First-principles data

the gas-phase dissociation Co(NH2)(iPr-amd) → Co(iPr-amd) + NH2, iPr-amd: N,N'-diisopropylacetamidinato
functional: r2SCAN-D4//ωB97X-D3(BJ)
remark: not checked against measurements
0 K bond dissociation energy: 3.62 eV

gas-phase Cr(C6H6)(CO)2 fragmentation yielding Cr(C6H6)(CO) and CO
functional: B2GP-PLYP-D3(BJ)//ωB97X-D3(BJ)
remark: not checked against measurements; a ground state's spin is unsure; spin-contaminated
0 K bond dissociation energy: 1.57 eV

the gas-phase dissociation BF3(py) → BF3 + pyridine, py: pyridine
functional: CCSD(T)//ωB97X-D3(BJ)
remark: not checked against measurements
0 K bond dissociation energy: 1.01 eV

gas-phase dissociation S(NHMe)(NEtMe) → S(NEtMe) + NHMe
functional: r2SCAN-D4//ωB97X-D3(BJ)
remark: not checked against measurements
0 K bond dissociation energy: 1.98 eV